Calculated properties

Formula & Space group & System & Functional & Remark & Result & expt. \\
\hline
TiNbMo6 & P4/mmm & W substituting for Mo (site 2 of 3), 1 in 24 & PBEsol & - & N(E) within ~0.4 eV of EF 0.636 states/eV per atom & - \\
tetragonal ZrTa2Al4 & I4/mmm & - & HSE06 & - & theoretical VBM–CBM gap 0.00 eV & - \\
orthorhombic Co5B2P & Fmmm & Ru incorporated on the Co sublattice (Ru_Co) (4-fold site), 1/20 substitution & HSE06 & doubtful: it includes the strain energy of another functional's geometry & substitution energy E_sub 0.51 eV & - \\
orthorhombic FeCoNi6 & Cmcm & - & r2SCAN & - & N(E) within ~0.4 eV of EF 0.856 states/eV per atom; near-EF spin polarization -69.04 %; maximum local spin moment 3.190 μB; energy of mixing ΔE_mix (reference states: CoNi3 and FeNi3, both in space group I4/mmm) 0.654 meV/atom & - \\
triclinic Ca2Ru3O8 & P1 & - & r2SCAN & - & theoretical widest band gap in the vicinity of the Fermi level 0.224 eV; theoretical energy gap between occupied and unoccupied states 0.224 eV & - \\
Ba2LaAg6 & - & (10-10) film, about 7 Å thick ({11-20} on the underlying hexagonal axes), with Hg for the outermost Ag & HISS & - & work function φ 3.19 eV & - \\
tetragonal LaScP & I4/mmm & Mg incorporated on the Sc sublattice (Mg_Sc), 1/10 substitution & r2SCAN & - & N(E) within ~0.4 eV of EF 1.029 states/eV per atom & - \\
orthorhombic NbW & Amm2 & (110) surface, 7.8 Å slab & SOGGA & - & work function φ 3.95 eV & - \\
trigonal lead iodide & P3m1 & two-dimensional (2D) nanosheet, number of layers: 1 & MGGAC & - & CBM depth below vacuum 3.46 eV & - \\
monoclinic BiSb3S6 & P21/m & - & r2SCAN+SOC & doubtful: it includes the strain energy of another functional's geometry & formation enthalpy -0.29 eV/atom & - \\
cubic Ti6SnPb & F4132 & - & HSE06 & - & theoretical VBM–CBM gap 0.00 eV & - \\
scandium thiophosphate & - & two-dimensional (2D) nanosheet & HSE06 & - & ionization potential 7.21 eV & - \\
ScAlTaNbO8 & Cm & - & r2SCAN & - & mean atomic volume 12.8 Å³/atom & - \\
trigonal Ti2Pd3In & P-3m1 & Sc incorporated on the Ti sublattice (Sc_Ti) (next to 3 In, 8 Pd and 3 Ti), 1/12 substitution & r2SCAN & - & a-axis length 4.505 angstrom; unit cell dimension c 11.20 angstrom; average bond length at the dopant site (14 nearest neighbors) 2.997 angstrom; atomic volume change ΔΩ/Ω0 0.671 % & - \\
rhombohedral indium sulfide & R-3c & Pd incorporated on the In sublattice (Pd_In), 1/12 substitution & HSE06 & - & theoretical widest band gap in the vicinity of the Fermi level 0.925 eV; theoretical energy gap between occupied and unoccupied states 0.000 eV; total spin moment per cell 1 μB; maximum local spin moment 0.498 μB & undoped In2S3 (β, I41/amd): band gap = 2.1 eV (indirect) \\
Au2Ag6Sb & - & slab model of the (010) surface, ~13 Å thick, indexed on the ordered crystal's axes, outermost Ag replaced by Mg & r2SCAN & - & N(E) within ~0.2 eV of EF 0.324 states/eV per atom & - \\
orthorhombic Ti6Ir5 & Cmmm & - & PBEsol & - & lowest q = 0 optical phonon frequency ν_opt (minus sign if imaginary) 70.55 cm-1 & - \\
orthorhombic HfCoSi & Pnma & Al incorporated on the Co sublattice (Al_Co), 1/8 substitution & r2SCAN & - & substitution energy E_sub 0.72 eV & - \\
BaPt3 & R-3m & - & PET-OMat-S (machine-learned potential) & - & G_VRH 24.45 GPa; VRH Young's modulus 65.93 GPa; C11 216.2 GPa; C12 88.56 GPa; C13 -1.60 GPa; C33 115.1 GPa & - \\
triclinic Sb2STe2 & P-1 & neutral Te vacancy (V_Te) (site 1 of 3), supercell size: 30 atoms, reference: pure elements & r2SCAN+D3(BJ) & - & energy of formation 1.32 eV & - \\
hexagonal BaCuBi & P-6m2 & (11-20) surface, 9.3 Å slab & r2SCAN & - & mean nearest-neighbour distance 2.850 angstrom; film thickness (nucleus to nucleus) 7.190 angstrom; minimum nearest-neighbour distance 2.558 angstrom & - \\
trigonal ordered Sr0.5Ca0.5AgAs & P-3m1 & neutral antisite Ag on the As sublattice (Ag_As), 24-atom host supercell & HSE06 & - & theoretical energy gap between occupied and unoccupied states 0.000 eV & - \\
orthorhombic La5Ru2Au & Fmmm & Ni incorporated on the Ru sublattice (Ni_Ru), 1/8 substitution & PBEsol & - & N(E) within ~0.4 eV of EF 0.971 states/eV per atom & - \\
monoclinic HfZrTiTeSe5 & Cm & - & r2SCAN+D3(BJ) & - & N(E) within ~0.4 eV of EF 0.238 states/eV per atom; energy of mixing ΔE_mix (reference states: HfZrTiTe6 and HfZrTiSe6, both in space group Cm) 10.32 meV/atom & - \\
CoPt2Al4 & R-3m & (0001) surface, 6.8 Å film & HSE06 & doubtful: it includes the strain energy of another functional's geometry & E_surf 1.58 J/m^2 & - \\
RbAu2PSe4 & I222 & - & PBEsol & without LO-TO splitting & highest phonon wavenumber at q = 0 (without LO–TO splitting) 409 cm-1 & - \\
orthorhombic Mo3ReS4Se4 & Pmm2 & neutral Se vacancy (V_Se) (next to 1 Mo and 2 Re), supercell size: 24 atoms, reference: pure elements & PET-OMAD-S (machine-learned potential) & doubtful: it includes the strain energy of another functional's geometry & energy of formation 1.74 eV & - \\
tetragonal SrCaCoMoO6 & I-4 & - & LDA & - & theoretical VBM–CBM gap 0.00 eV & - \\
tetragonal TmCo2B2C & I4/mmm & (100) surface, 6.9 Å slab & PBEsol & - & mean nearest-neighbour distance 1.806 angstrom; film thickness (nucleus to nucleus) 5.435 angstrom; minimum nearest-neighbour distance 1.455 angstrom & - \\
orthorhombic cesium lead bromide & Cmcm & (100) surface, 4.5 Å slab & PET-OMat-S (machine-learned potential) & - & E_surf 0.09 J/m^2 & - \\
tetragonal SrCuSF & P4/nmm & (100) surface, 5.8 Å slab & r2SCAN & - & E_surf 0.76 J/m^2 & - \\
trigonal Mg2Ga2S5 & P-3m1 & - & HISS & - & theoretical VBM–CBM gap 2.96 eV & - \\